{"compound": "hafnium disilicide", "space_group": "#63", "system": "free-standing wire, 1.48 nm across and running along [100],, 39 atoms per repeat, as Hf13Si26", "method": "r2SCAN", "fraction of bulk bonds broken in the ideal cut (bond cutoff 3.23 Å) [%]": 17, "undercoordinated atom fraction (as cut, before relaxation) [%]": 49}
{"compound": "TaN", "space_group": "P-6m2", "system": "free-standing 1.56 nm diameter [2-1-10] nanowire, 52 atoms per repeat, as Ta26N26", "method": "r2SCAN", "fraction of bulk bonds broken in the ideal cut (bond cutoff 2.67 Å) [%]": 14, "undercoordinated atom fraction (as cut, before relaxation) [%]": 40}
{"compound": "tantalum(IV) carbide", "space_group": "#225", "system": "free-standing wire, 1.04 nm across and running along [110],, 24 atoms per repeat, as Ta12C12", "method": "r2SCAN", "fraction of bulk bonds broken in the ideal cut (bond cutoff 2.68 Å) [%]": 21, "undercoordinated atom fraction (as cut, before relaxation) [%]": 58}
{"compound": "Nb3Al", "space_group": "Pm-3n", "system": "free-standing 0.63 nm diameter [111] nanowire, 16 atoms per repeat, as Al4Nb12", "method": "r2SCAN", "fraction of bulk bonds broken in the ideal cut (bond cutoff 3.49 Å) [%]": 47, "undercoordinated atom fraction (as cut, before relaxation) [%]": 100}